formula; space group; system; theory; adsorption energy of CO by HSE06 [eV]
PdAlGe2Ir2Te3; P21/c, monoclinic; (100)-oriented surface; the study of adsorption in HSE06 (starting from r²SCAN+rVV10's structures); -0.52
LiCuZnGeS4; I-4, tetragonal; (100)-oriented surface, slab: large; the study of adsorption in HSE06 (starting from r²SCAN's structures); -0.70
AgInHfS4; P2/m, monoclinic; (001)-oriented surface; the study of adsorption in HSE06 (starting from r²SCAN+rVV10's structures); -0.65
BeZnSi2As4; Pc, monoclinic; (010)-oriented surface; the study of adsorption in HSE06 (starting from r²SCAN's structures); -0.33